Calculated properties

DFT (r2SCAN) run on Al₃Pt₅ (Pbam, no. 55) finished: mean atomic volume = 14.5 A^3/atom
r2SCAN+rVV10 run on AgAsIn₂Se₂ (I-4m2, no. 119) finished: calculated density = 5.68 g/cm³, decomposition energy ΔE_d (compound minus competing phases) = 15 meV atom⁻¹, cohesive energy (E_coh) = 3.26 eV/atom
DFT (r2SCAN) run on CrB-type ScSi finished: mean atomic volume = 18.1 A^3/atom
DFT (r2SCAN) run on orthorhombic CsH₃Mg finished: energy required to liberate one H₂ molecule = 0.87 eV per molecule, weight fraction released as H₂ in the first step = 0.31 %
r2SCAN+rVV10 run on β-O₅V₂ finished: K_0 = 66 GPa [expt.: O5V2 (Pmmn): bulk modulus 50 GPa]
DFT (r2SCAN) run on NaP₂S₆Sb (P2₁, no. 4) finished: calculated density = 2.79 g/cm³, decomposition energy ΔE_d (compound minus competing phases) = 5 meV atom⁻¹, cohesive energy (E_coh) = 3.33 eV/atom
DFT (r2SCAN) run on α-B2O3 (P3121) finished: calculated density = 2.53 g/cm³, cohesive energy (E_coh) = 6.72 eV/atom [expt.: density 2.56 g/cm³ (B2O3-I (hexagonal)), cohesive energy 6.4718 eV per atom (hexagonal, 0 K)]
r2SCAN+rVV10 run on MgSiAsP (I212121), (013) surface finished: surface energy γ = 0.97 J m-2
the RPA on a second structure type (on r2SCAN's orbitals) run on CaPo (Fm-3m) finished: RPA total energy of the zinc blende (B3) polymorph relative to this phase = 297 meV atom⁻¹
DFT (r2SCAN) run on alpha-CTa₂(01-12) (P-3m1, no. 164) finished: work function Φ = 3.71 eV
DFT (r2SCAN) run on Al₃Fe₄ (C2/m, no. 12) finished: mean atomic volume = 12.5 A^3/atom
hybrid DFT (HSE06) run on LiO₂Sc (R-3m, no. 166) finished: computed band gap E_g = 5.65 eV